DFT results

Crystal	Space group	Case	Functional	Remark	Result
amorphous In-Ga-Zn oxide (In:Ga:Zn = 2:2:1)	-	In atom (neighbours O at 2.13, 2.13, 2.14 and 2.22 Å; H at 1.75 Å; nearest metal In at 3.31 Å; 1.75 Å from the defect) at interstitial H (charge -1; as H on metal; nearest metals In at 1.8 Å, Ga at 2.7 Å, In at 2.9 Å, Ga at 3.3 Å and Ga at 3.7 Å)	HSE06 on r²SCAN geometries	such values missed their lab check, which had only other elements; a learned potential made the glass; usually not the lowest form at this charge; includes a lasting rearrangement of the glass	¹¹⁵In C_Q -316 MHz; quadrupolar asymmetry parameter η_Q 0.68
Si0.5Ge0.5(100)-2×1 surface with one hydrogen atom bonded to each end of every dimer	-	reaction Si-H* + SiMe3(NMe2) → Si-NMe2* + SiHMe3 (SiMe3(NMe2) = (dimethylamino)trimethylsilane), simulation cell cross-section 1.22 nm²	rev-vdW-DF2//r²SCAN+rVV10	r2SCAN+rVV10 missed its lab check on barriers; one random arrangement of the alloy	E_TS − E_IS, with the adsorbed state as initial state (IS) 1.23 eV; E_TS relative to the separated reactants 0.78 eV
gas-phase reaction NCCHO → HCN + CO	-	-	CCSD(T)//PBE0-D3(BJ)	the same calculation in ωB97M-V missed its lab check on main-group barriers	enthalpy of activation at 298 K for a single step 270.6 kJ mol⁻¹
zero-bias junction of w-Al0.67Sc0.33N(0001) with Ti-terminated TiC(111) on both sides	-	8-cation-layer film, minority cations ordered in zigzag chains, NaCl-type TiC electrodes strained to the film's lattice, monodomain, sharp interfaces	r²SCAN+rVV10	not checked against measurements	minimum principal strain of the electrode matched to the film (tensile positive) 6.6 %; higher principal misfit strain in the electrode fitted to the film (+ tensile, − compressive) 7.1 %
SiH on Si-terminated Mo3Si(110)	-	-	rev-vdW-DF2	some starts fell apart, so it may be short-lived	q_Bader(ads) -0.14 e; adsorbate-induced work function change, one adsorbate per 1.35 nm² -0.03 eV; wavenumber of the stiffest harmonic adsorbate mode 2117 cm-1
HfBr4 on an initially clean (111) surface of Cu2O	-	coverage 0.81 × 10¹⁴ cm⁻², molecular state	r²SCAN+rVV10	partly dissociated, with a bond stretched by over 18%; the gap nearly closes, so it's sensitive to the cell and method; the surface is metastable, as it has a lower form; a bond of the surface opens	total Bader charge summed over the adsorbate atoms, net of nuclear charge 0.24 e; vacuum level shift ΔE_vac due to adsorption 0.93 eV
gas-phase reaction LuEt3 → LuHEt2 + C2H4	-	-	r²SCAN-D4//PBE0-D3(BJ)	not checked against measurements	ΔH_rxn at 298 K 127.3 kJ mol⁻¹
Re at the Mo(110)/Si-terminated 3C-SiC(111) coincidence interface	-	one impurity atom per 0.84 nm², near-coincidence match of 6:5 surface cells, in-plane rotation 19.5°, misfit accommodated by straining SiC 2.3% and 0.2%	r²SCAN	this method missed its lab check; an idealized interface, with no sites tried inside the SiC	Rice-Wang embrittlement energy per solute atom, signed negative for embrittlers and positive for cohesion enhancers, solute ending up on the Mo fracture surface 0.05 eV; change in the Griffith work of interfacial separation due to the solute (solute on the Mo fracture surface) 0.01 J/m2
gaseous ZrCl3(OSiH3)	-	name: trichloro(siloxo)zirconium	r²SCAN-D4//ωB97X-D3(BJ)	not checked against measurements	vertical IE 10.61 eV; adiabatic ionisation potential (AIP) 10.67 eV; electron affinity (vertical) 0.38 eV; adiabatic electron affinity (AEA) 1.21 eV; anion vertical electron detachment energy (VEDE) 2.04 eV
amorphous In-Zn-O with In:Zn = 1:3	-	metal with a share of the trapped electrons at interstitial H (charge -1; with two electrons trapped on metals)	r²SCAN	such values missed their lab check, which had only other elements; a learned potential made the glass; most sites may ionize in a larger cell; some sites include a lasting rearrangement of the glass; most sites are probably less stable than at charge +1	mean absolute nuclear quadrupole coupling constant C_Q of indium-115 across 14 sites where that atom is indium 218 MHz; lowest absolute value of C_Q(¹¹⁵In) across 14 sites occupied by indium 115 MHz; max. absolute ¹¹⁵In QCC (C_Q, 14 In sites) 392 MHz; site-to-site variation in the absolute ¹¹⁵In quadrupole coupling constant C_Q (1σ, 14 indium sites) 84 MHz; absolute value of C_Q(¹¹⁵In), averaged over the 4 sites with 3-fold oxygen coordination 308 MHz; absolute value of C_Q(¹¹⁵In), averaged over the 8 sites with 4-fold oxygen coordination 191 MHz
reaction Ru(C6H6)(tmm)(g) + 10 HCOOH(g) → Ru(s) + 20 CO(g) + 16 H2(g)	-	tmm: trimethylenemethane	CCSD(T) with measured sublimation enthalpies	-	ΔH_rxn(298 K) 12.87 eV
monoclinic ZrO2	P21/c	Cl on O's site next to a vacancy of O, charge -2, spin 1/2, on the O site with 4 Zr at a mean 2.21 Å and the O site with 3 Zr at a mean 2.09 Å, about C1 symmetry, nucleus: Zr with 5 O at 2.13 to 2.45 Å and 1 Cl at 2.41 Å, 3.19 Å from the atom with the most spin	PBEsol on HSE06 geometries	hardly checked against measurements for such a metal; the orbital term is left out, and may be large; the isotropic part lacks core polarization	anisotropic component (A∥ − A_iso)/2 of the ⁹¹Zr hyperfine tensor 5.63 MHz